Simulation summary

Crystal  Symmetry  System  Theory  Remark  Calculated band gap E_g [eV]  experimental value
Y2LuAlO6  R-3  -2% biaxial strain in the (10-10) plane  r²SCAN0+SOC  -  6.89  -
K2Pt3Se4  Fmmm  -  rSCAN  -  1.13  -
Nb3Co2Al3  P-62m, hexagonal  -  PBEsol+DMFT  -  0.00  -
CuGa3As2Te2  P-4m2, tetragonal  -  DFT (LDA)  doubtful: the gap is so narrow that the bands may be crossed or inverted  0.04  -
Sc4Mo4Sn3Ge  I4mm  on the lattice of Sc4Nb4Sn3Ge  DFT (r2SCAN)  -  0.00  -
Y2PdNiAl4  Amm2  on the lattice of Y2PdAuAl4  HSEsol  -  0.00  -
PtAu2  C2/m, monoclinic  +2.4% uniaxial deformation along [100], cell otherwise fixed  hybrid DFT (HSE06)  -  0.00  -
Ba3Sr3As2PBr3  Cm, monoclinic  -  N12-SX  -  2.06  -
PtAsTe  Pmn2_1, orthorhombic  -  DFT (PBEsol)  -  0.00  -
SrAl2Te4  I422, tetragonal  (001) biaxial strain, ε = -1.5%  ωB97X  -  6.35  -
GeSi3  P2/m  -  rVV10  -  0.27  -
Ga2AlBP4  Amm2, orthorhombic  uniaxially strained by -1.5% along [010]  r²SCAN+D4  -  1.20  -
HfZrSnTe6  P3m1, trigonal  -  hybrid DFT (HSE06)  -  0.00  -
Mg6BeSe3Te4  R3m  -  DFT (PBEsol)  -  1.72  -
H6S2IBr  R3m  -  HSE06+D3  -  5.35  -
Hf3SiO8  P-43m  -  hybrid DFT (HSE06)  -  5.97  -
Ti3Te2Se  R32  on the lattice of Zr3Te2Se  hybrid DFT (HSE06)  -  0.00  -
Heusler MnCo2Si  Fm-3m, cubic  -  BLYP  -  0.00  band gap = 0 eV (full-Heusler, metallic, no gap)
hexagonal zinc sulfide  -  -  M06-2X  -  6.17  band gap = 3.91 eV (2H, 2 K, gap at Gamma)
BaSrMgP2  Cm  -  evGW@r²SCAN  -  1.95  -
Cu2HgSnSe2Te2  Fmm2, orthorhombic  -  hybrid DFT (HSE06)  doubtful  0.24  -
Sr2K2AsPO8  Amm2  on the lattice of Sr2Ag2AsPO8  M11-L  -  4.81  -
BaHfV2O8  P-3m1, trigonal  (10-10) biaxial strain, ε = -1%  optB88-vdW+U  -  3.33  -
Mg2Si2PSbAs2  C2, monoclinic  -  hybrid DFT (HSE06)  -  1.57  -
KHBr2  R-3m, rhombohedral  -3.6% uniaxial deformation along [1-100], cell otherwise fixed  TPSSh  -  5.64  -
cadmium cyanamide  R-3m, rhombohedral  (0001) biaxial strain, ε = +0.5%  evGW0@r²SCAN  -  4.03  -
CuAg2C3N3S3  Cm, monoclinic  -  DFT (r2SCAN)  -  2.38  -
indium niobate  P2/c, monoclinic  -  EV93  -  3.46  -
Cd3ZnTe4  Amm2  -3% uniaxial strain along [100]  r²SCAN+rVV10+SOC  -  0.87  -
ScTiIr2  Cmmm, orthorhombic  lattice fixed to that of ScHfIr2  rev-vdW-DF2  -  0.00  -
SrO3  Aea2, orthorhombic  -  M11  -  10.22  -
Mg2CdZn2S5  I-4m2  +3% biaxial strain in the (001) plane  DD-RSH-CAM  -  3.97  -